Computed values

r2SCAN run on AuCrSnSe3 (No. 63) finished: average QTAIM atomic volume of Au = 24.9 Å3, average QTAIM atomic volume of Cr = 11.4 Å3, average QTAIM atomic volume of Sn = 21.2 Å3, average QTAIM atomic volume of Se = 27.3 Å3
r2SCAN run on AgAl (No. 187) finished: average QTAIM atomic volume of Ag = 19.5 Å3, average QTAIM atomic volume of Al = 13.3 Å3
r2SCAN run on La4NiAg3 (Pmm2) finished: average QTAIM atomic volume of La = 26.2 Å3, average QTAIM atomic volume of Ni = 24.2 Å3, average QTAIM atomic volume of Ag = 29.9 Å3
r2SCAN run on Li2CrHf2S6 (No. 12) finished: average QTAIM atomic volume of Li = 3.7 Å3, average QTAIM atomic volume of Cr = 11.1 Å3, average QTAIM atomic volume of Hf = 12.0 Å3, average QTAIM atomic volume of S = 28.0 Å3